Ti<sub>2</sub>WC<sub>3</sub> (titanium tungsten carbide) in C2/m, no. 12 | r2SCAN | unscreened Drude plasma energy 4.79 eV | lowest unscreened intraband plasma energy over electric-field directions 4.46 eV | lowest plasmon energy 23.85 eV | total solar absorptance of an opaque surface 45 % | visible light transmission (VLT) through a 10 nm film 39 % | width of the hyperbolic region 0.00 eV
Sr<sub>3</sub>As (strontium arsenide) in R-3m, no. 166 | r2SCAN+rVV10 | unscreened Drude plasma energy 1.90 eV | lowest unscreened intraband plasma energy over electric-field directions 1.22 eV | lowest plasmon energy 9.13 eV | total solar absorptance of an opaque surface 63 % | visible light transmission (VLT) through a 10 nm film 63 % | width of the hyperbolic region 0.00 eV
intermetallic Y<sub>2</sub>ZnAl<sub>3</sub> in Fmmm, no. 69 | r2SCAN | unscreened Drude plasma energy 4.27 eV | lowest unscreened intraband plasma energy over electric-field directions 4.01 eV | lowest plasmon energy 14.24 eV | total solar absorptance of an opaque surface 46 % | visible light transmission (VLT) through a 10 nm film 29 % | width of the hyperbolic region 0.00 eV
TcPt3 in I4/mmm | r2SCAN | unscreened Drude plasma energy 3.68 eV | −Re(ε)/Im(ε) at a wavelength of 633 nm 0.66 | total solar absorptance of an opaque surface 25 % | visible light transmission (VLT) through a 10 nm film 11 % | average imaginary part of the interband relative permittivity (800–2500 nm) 106
intermetallic CoIn<sub>3</sub> in P4<sub>2</sub>/mnm, no. 136 | r2SCAN | unscreened Drude plasma energy 2.25 eV | lowest unscreened intraband plasma energy over electric-field directions 2.17 eV | lowest plasmon energy 12.13 eV | total solar absorptance of an opaque surface 46 % | visible light transmission (VLT) through a 10 nm film 15 % | width of the hyperbolic region 0.00 eV
intermetallic Sr<sub>3</sub>Pt<sub>2</sub>Ga<sub>4</sub> in C2/m, no. 12 | r2SCAN | unscreened Drude plasma energy 4.25 eV | lowest unscreened intraband plasma energy over electric-field directions 3.09 eV | lowest plasmon energy 11.44 eV | −Re(ε)/Im(ε) at a wavelength of 633 nm 0.99 | total solar absorptance of an opaque surface 38 % | visible light transmission (VLT) through a 10 nm film 43 %
SrBi<sub>2</sub>F<sub>11</sub> (strontium bismuth fluoride) in Ibam, no. 72 | r2SCAN | unscreened Drude plasma energy 1.47 eV | lowest unscreened intraband plasma energy over electric-field directions 0.23 eV | lowest plasmon energy 1.40 eV | onset of interband transitions 0.67 eV | transparency window width above the plasmon energy 3.83 eV | total solar absorptance of an opaque surface 86 %
La5Pd5Cu2 in C2/m | r2SCAN | unscreened Drude plasma energy 2.84 eV | lowest unscreened intraband plasma energy over electric-field directions 2.24 eV | lowest plasmon energy 10.52 eV | −Re(ε)/Im(ε) at a wavelength of 633 nm 0.18 | total solar absorptance of an opaque surface 44 % | visible light transmission (VLT) through a 10 nm film 35 %
intermetallic HfAg<sub>4</sub>Zn<sub>5</sub> in P4/mmm, no. 123 | r2SCAN | unscreened Drude plasma energy 6.46 eV | lowest unscreened intraband plasma energy over electric-field directions 5.53 eV | lowest plasmon energy 12.23 eV | −Re(ε)/Im(ε) at a wavelength of 633 nm 1.9 | total solar absorptance of an opaque surface 25 % | visible light transmission (VLT) through a 10 nm film 42 %
intermetallic TaPdPtCu in I-4m2, no. 119 | r2SCAN | unscreened Drude plasma energy 2.52 eV | lowest unscreened intraband plasma energy over electric-field directions 2.03 eV | lowest plasmon energy 13.89 eV | total solar absorptance of an opaque surface 47 % | visible light transmission (VLT) through a 10 nm film 18 % | width of the hyperbolic region 0.00 eV
YPt<sub>3</sub>Sb (yttrium platinum antimonide) in I4mm, no. 107 | r2SCAN | unscreened Drude plasma energy 3.56 eV | lowest unscreened intraband plasma energy over electric-field directions 3.37 eV | lowest plasmon energy 13.13 eV | total solar absorptance of an opaque surface 46 % | visible light transmission (VLT) through a 10 nm film 22 % | width of the hyperbolic region 0.00 eV
intermetallic ScHf<sub>2</sub>Rh<sub>4</sub>Zn in R-3m, no. 166 | r2SCAN | unscreened Drude plasma energy 4.26 eV | lowest plasmon energy 12.52 eV | total solar absorptance of an opaque surface 48 % | visible light transmission (VLT) through a 10 nm film 37 % | width of the hyperbolic region 0.00 eV | average imaginary part of the interband relative permittivity (800–2500 nm) 29
intermetallic Zr<sub>4</sub>CuAl in I422, no. 97 | r2SCAN | unscreened Drude plasma energy 2.31 eV | lowest unscreened intraband plasma energy over electric-field directions 2.20 eV | lowest plasmon energy 15.80 eV | −Re(ε)/Im(ε) at a wavelength of 633 nm 0.22 | total solar absorptance of an opaque surface 36 % | visible light transmission (VLT) through a 10 nm film 20 %
Ti<sub>4</sub>AuGeN<sub>2</sub> in P-6m2, no. 187 | r2SCAN | unscreened Drude plasma energy 3.51 eV | lowest unscreened intraband plasma energy over electric-field directions 1.80 eV | lowest plasmon energy 15.41 eV | total solar absorptance of an opaque surface 40 % | visible light transmission (VLT) through a 10 nm film 22 % | width of the hyperbolic region 0.00 eV
intermetallic YScZn<sub>2</sub> in P4/mmm, no. 123 | r2SCAN | unscreened Drude plasma energy 4.23 eV | lowest unscreened intraband plasma energy over electric-field directions 4.09 eV | lowest plasmon energy 13.00 eV | total solar absorptance of an opaque surface 48 % | visible light transmission (VLT) through a 10 nm film 26 % | width of the hyperbolic region 0.00 eV
Mg<sub>3</sub>Si<sub>2</sub> (magnesium silicide) in P4/mbm, no. 127 | r2SCAN | unscreened Drude plasma energy 5.58 eV | lowest unscreened intraband plasma energy over electric-field directions 4.50 eV | lowest plasmon energy 2.01 eV | transparency window width above the plasmon energy 0.00 eV | total solar absorptance of an opaque surface 39 % | visible light transmission (VLT) through a 10 nm film 17 %